Simulation summary

Calculations on Mo on W's site in 2H-WSe2 (space group P63/mmc) (2H polytype, at the measured lattice, charge 0, atom: W with 6 Se at 2.52 to 2.53 Å, 3.3 Å from the defect) with r2SCAN ΔSCF (remark: such values missed their lab check, which had only other elements) yield a change in tungsten 4f binding energy from its perfect-crystal value of 0.01 eV, an initial-state component of the tungsten 4f XPS chemical shift, referenced to the defect-free host of 0.01 eV and a ΔE_B(W 4f) due to final-state effects (vs. the pristine host) of 0.00 eV.